Simulation summary

TiW2NiSi4 in Pm, +2.4% uniaxial strain along [010] / DFT-r2SCAN / N(E) within ~0.2 eV of E_F: 0.617 states/eV per atom
MgAl2SnO6 in P-3m1, at 1.5 GPa / r2SCAN+D3(BJ) / cell volume per atom: 11 A^3/atom
C24H16S2 in P2_1/c, no. 14, P = 1 GPa / SCC-DFTB+LJ (tight binding) (remark: doubtful) / m_e*: 5.08 m₀
BiMnO in R-3m, no. 166 / DFT-r2SCAN (remark: doubtful) / electron spin polarization in an energy window around E_F: 50.11 %
Cs2I6U in P-3m1, no. 164 / DFT-r2SCAN (remark: doubtful) / N(E) within ~0.2 eV of E_F: 0.485 states/eV per atom / electron spin polarization in an energy window around E_F: 100 %
BaLaS2Br in P4/nmm / DFT-r2SCAN / ΔH_f: -2.3 eV per atom
TaRuFeIn in F-43m / DFT-r2SCAN / cell volume per atom: 15 A^3/atom
Hf4AuGeC2 in P-6m2, +3% biaxial strain in the (0001) plane, other dimensions held / rev-vdW-DF2 / calculated VBM–CBM gap: 0.0 eV
C4CrHfZr2 in P1, no. 1, Cm ordering / DFT-HSE06 / net spin moment: 0.3 Bohr magnetons per atom
MoPt2Se5Te in Cm, +1.5% uniaxial strain along [010] / r2SCAN+rVV10 / cell volume per atom: 23 A^3/atom
AsNpS in P4/nmm, no. 129 / DFT (LDA) / net spin moment: 1.2 Bohr magnetons per atom
Ag6Al5Ti in Cmmm, no. 65, biaxially strained by +0.5% in the (001) plane / EAM (force field) / cell volume per atom: 17 A^3/atom
CoCu8Ti7 in Pmm2, no. 25, [001] axis strained by +3%, remaining dimensions unchanged / WC / N(E) within ~0.4 eV of E_F: 0.690 states/eV per atom
Pt5Zn in P4/mmm / MS-B86bl / calculated VBM–CBM gap: 0.0 eV
CsPo in Pbam, no. 55 / DFT-PBEsol / K_0: 14 GPa
Ag2Al6CoRu in P3m1, no. 156, biaxially strained by -3.6% in the (10-10) plane / DFT-r2SCAN / N(E) within ~0.2 eV of E_F: 0.339 states/eV per atom / energy difference ΔE with respect to the unstrained lattice: 33.89 meV per atom / average in-plane stress (tensile positive): -9.815 GPa